crystal	symmetry	case	theory	mean atomic volume [A^3/atom]
KNa4CuO2Se	P4/mmm	-1.5% uniaxial strain along [001]	N12	20.5
Hf₂SnS₅Se	P3m1, no. 156	-	SevenNet-0+D3(BJ) (machine-learned potential)	21.9
TlCdF₂Cl	P4mm, no. 99	-	r²SCAN+rVV10	20.8
Cs₄TlICl₄	I4/m, no. 87	-	DFT (r2SCAN)	43.6